{"compound": "Li2TaO3", "space_group": "Fddd", "method": "DFT (PBEsol)", "computed widest gap near the Fermi level [eV]": 2.489, "computed gap between filled and empty levels [eV]": 0.329}
{"compound": "Sr2Ag4BiSb3", "space_group": "P-4m2", "system": "Pb substituting for Sb (4-fold site), 1 in 12", "method": "hybrid DFT (HSE06)", "remark": "doubtful", "substitution energy [eV]": 0.07}
{"compound": "Sr2FeNiO6", "space_group": "Fm-3m", "method": "OFR2", "remark": "doubtful", "spin polarisation near the Fermi level [%]": -22.67}
{"compound": "Al8C3N4", "space_group": "R-3m", "system": "Ta substituting for Al (next to 3 C), 1 in 24", "method": "DFT (r2SCAN)", "density of states within about 0.4 eV of the Fermi level [states/eV per atom]": 0.110}
{"compound": "LaAg4Al2", "space_group": "I4/mmm", "method": "DFT (r2SCAN)", "density of states within about 0.2 eV of the Fermi level [states/eV per atom]": 0.387}
{"compound": "NaCl-type PrO", "method": "HSE12", "largest spin moment on one atom [μB]": 2.357}
{"compound": "Cu3Al", "space_group": "P3m1", "system": "Ga atom occupying an Al lattice site (Ga_{Al}) (site 1 of 2), doped with 25% gallium", "method": "DFT (r2SCAN)", "remark": "doubtful: differences from other cells or methods may come from unequal k-meshes, smearings or other settings", "lattice constant a [Å]": 2.640, "lattice constant c [Å]": 16.39}
{"compound": "Hf3GaN", "space_group": "Cmcm", "system": "neutral Ga vacancy defect (Vac_{Ga}), pure-element reservoirs, 30-atom supercell", "method": "PET-OMAD-S (machine-learned potential)", "formation energy [eV]": 2.61}
{"compound": "TaRh6Pt5", "space_group": "Cmmm", "method": "hybrid DFT (HSE06)", "density of states within about 0.4 eV of the Fermi level [states/eV per atom]": 0.770}
{"compound": "MnPt4Fe5", "space_group": "P4/m", "method": "DFT (PBEsol)", "formation energy [eV per atom]": -0.13}
{"compound": "Cu2HfSSe2", "space_group": "P-1", "system": "neutral S on the Se site (S_{Se}) (6-fold site), pure-element reservoirs, 24-atom supercell", "method": "DFT (r2SCAN)", "formation energy [eV]": -0.23}
{"compound": "GeSi2", "space_group": "P63/mmc", "system": "neutral Si vacancy (next to 4 Si), 36-atom cell, Si-rich", "method": "PET-OMat-S (machine-learned potential)", "formation energy [eV]": 3.47}
{"compound": "Pb3SnS4", "space_group": "P21/m", "system": "neutral Sn vacancy defect (Vac_{Sn}), pure-element reservoirs, 32-atom supercell", "method": "DFT (r2SCAN)", "formation energy [eV]": 1.24}
{"compound": "KInSbH", "space_group": "R3m", "system": "(11-20) surface, 13.6 Å film", "method": "HISS", "electron affinity [eV]": 2.58}
{"compound": "MnCu2Ga", "space_group": "P4/mmm", "method": "DFT (PBEsol)", "density of states within about 0.4 eV of the Fermi level [states/eV per atom]": 0.436, "largest spin moment on one atom [μB]": 2.856}
{"compound": "Ga2Al6B8CN15", "space_group": "P1", "method": "DFT (r2SCAN)", "largest spin moment on one atom [μB]": 0.340}
{"compound": "MgLa2Al", "space_group": "Fm-3m", "system": "(110) slab, slab thickness = 10.8 Å", "method": "r2SCAN+SOC", "surface energy [J/m²]": 0.86}
{"compound": "MgZrTiO5", "space_group": "Cm", "system": "neutral Ti vacancy defect (Vac_{Ti}) (site 2 of 2), 48-atom supercell", "method": "DFT (r2SCAN)", "net spin moment of the cell [μB]": 2, "largest spin moment on one atom [μB]": 0.625}
{"compound": "La3CoBi", "space_group": "I4/mcm", "system": "(100) surface, 11.2 Å film", "method": "hybrid DFT (HSE06)", "density of states within about 0.2 eV of the Fermi level [states/eV per atom]": 0.594}
{"compound": "W4Ge3Si5", "space_group": "Amm2", "system": "Al substituting for Si (next to 3 Ge, 2 Si and 5 W), 20% Al", "method": "DFT (r2SCAN)", "lattice constant a [Å]": 9.213, "lattice constant b [Å]": 4.607, "lattice constant c [Å]": 8.035, "mean distance from the doped site to its 10 nearest neighbours [Å]": 2.671, "change in volume per atom [%]": 1.208}
{"compound": "perovskite RbMnF3", "method": "DD-RSH-CAM", "remark": "not the ground state", "largest spin moment on one atom [μB]": 4.728}
{"compound": "W2Si", "space_group": "Fddd", "method": "hybrid DFT (HSE06)", "computed band gap [eV]": 0.00}
{"compound": "Zn2SiO4", "space_group": "I-42m", "system": "(101) surface, 12.1 Å film", "method": "DFT (r2SCAN)", "electron affinity [eV]": 4.00}
{"compound": "TiSn4S8Se2", "space_group": "C2/m", "method": "TM", "hole mass (harmonic mean over directions) [m_e]": 0.441}